Q: What does DFT-PBEsol give for neutral Y_In (site 3 of 3) in orthorhombic Y₂AuIn₈ in #65 (33-atom host supercell, chemical potentials taken from the elemental phases)?
A: The E_f is -0.49 eV.

Task: estimate the rVV10 result for neutral Vac_Ge (site 4 of 6) in monoclinic SnGe₆Se₃Te₄ in #8 (42-atom host supercell, chemical potentials taken from the elemental phases) (remark: doubtful).
Answer: E_f 1.02 eV

Q: What does DFT-r2SCAN give for neutral Vac_Si (site 1 of 2) in orthorhombic Ti₂Si₃ in #69 (30 atoms/cell)?
A: The DOS within ~0.4 eV of E_F is 0.477 states/eV per atom.

Task: estimate the r2SCAN+D3(BJ)-ATM result for zircon-type scandium orthovanadate(110) in #141 (film thickness 9.6 Å).
Answer: electron affinity χ 5.10 eV